When Al₈C₃N₄ (#166) is calculated with DFT (PBEsol), the density of states within about 0.4 eV of the Fermi level is 0.096 states/eV per atom.